Task: estimate the r2SCAN+U result for Ba₂LaCr₂TaO₈ (P4/mmm, no. 123).
Answer: volume 13.7 Å³/atom

Task: estimate the r²SCAN result for Pd5InP (P4/mmm).
Answer: volume 15.5 Å³/atom